Computed values

HgLi₂Sn (P4/nmm) by r2SCAN meta-GGA -> formation energy from the elements -0.32 eV per atom
Cs2AuO2I (P21/m) by r2SCAN meta-GGA -> formation energy from the elements -1.17 eV per atom
Al₃CuPt₄ (Pbam) by DFT (PBE) -> formation energy from the elements -0.80 eV per atom
BaCs₂I₄ (Cc) by r²SCAN+rVV10 -> formation energy from the elements -1.92 eV per atom
C₄Cl₇N₃ (R3m) by r²SCAN+D4 -> formation energy from the elements -0.11 eV per atom
ordered ZrI₀.₅BrCl₁.₅ (Amm2) by r²SCAN+rVV10 -> formation energy from the elements -1.76 eV per atom
AlFe₂ (P3̄m1) by r2SCAN meta-GGA -> formation energy from the elements -0.23 eV per atom
K₂NiO₂ (Ibam) by r2SCAN meta-GGA -> formation energy from the elements -1.16 eV per atom
BeMnO₄Si (Pc) by DFT (PBE) -> formation energy from the elements -2.32 eV per atom
CuSiTa (Pnma), non-spin-polarized by r2SCAN meta-GGA -> formation energy from the elements -0.42 eV per atom
GeRuU (Pnma) by r2SCAN meta-GGA -> formation energy from the elements -0.54 eV per atom
Tl2Pb3Se4 (P-3m1) by r²SCAN+rVV10 -> formation energy from the elements -0.59 eV per atom
Al₄Co₂Ga (Cmcm) by r2SCAN meta-GGA -> formation energy from the elements -0.36 eV per atom
PbSe (I4/mcm) by DFT (PBE) -> formation energy from the elements -0.36 eV per atom; vs lab value: PbSe (clausthalite, Fm-3m): formation enthalpy = -103.2 kJ/mol (298 K)
Sr2MnTeO6 (P21/c) by HSE06 hybrid DFT -> formation energy from the elements -2.18 eV per atom
H₄Mn₃O₉Si₂ (P31m) by DFT (PBE) -> formation energy from the elements -1.68 eV per atom
InLi₄ (R3̄m) by r2SCAN meta-GGA -> formation energy from the elements -0.25 eV per atom
MoN₄Si₂ (P6₃/mmc), non-spin-polarized by r2SCAN meta-GGA -> formation energy from the elements -1.10 eV per atom
CrMn₃Se₄ (Pmn2₁) by r2SCAN meta-GGA -> formation energy from the elements -0.79 eV per atom
Cl₃GeRb (R3c) by r2SCAN meta-GGA -> formation energy from the elements -1.49 eV per atom
CsO₂SeV (Cmc2₁) by DFT (PBE) -> formation energy from the elements -1.81 eV per atom
AgCl₇Ta (C2/m) by r²SCAN+rVV10 -> formation energy from the elements -1.27 eV per atom
Br₂Cl₂O₄Si₃ (I4₁) by r2SCAN meta-GGA -> formation energy from the elements -2.17 eV per atom
As₂Cr₂Cs (I4/mmm) by r2SCAN meta-GGA -> formation energy from the elements -0.48 eV per atom
TiCoB (Pmma), no spin by r2SCAN meta-GGA -> formation energy from the elements -0.68 eV per atom
KMnRhS₃ (R3m) by r2SCAN meta-GGA -> formation energy from the elements -1.00 eV per atom
Al₂Li₅Si₄Y₃ (Immm) by DFT (PBE) -> formation energy from the elements -0.42 eV per atom
LaLuO3 (P21/m) by HSE06 hybrid DFT -> formation energy from the elements -3.52 eV per atom
In₃Mg (Pm3̄m) by r2SCAN meta-GGA -> formation energy from the elements -0.07 eV per atom
Li2AcSi2 (I4/mmm) by r2SCAN meta-GGA -> formation energy from the elements -0.50 eV per atom
Co₂Cs₂O₅ (Aea2) by r²SCAN+U -> formation energy from the elements -1.21 eV per atom
BF₄Rb (F4̄3m) by DFT (PBE) -> formation energy from the elements -2.97 eV per atom; vs lab value: BF4Rb (Pnma): formation enthalpy = -1880 kJ/mol, or -3.247 eV/atom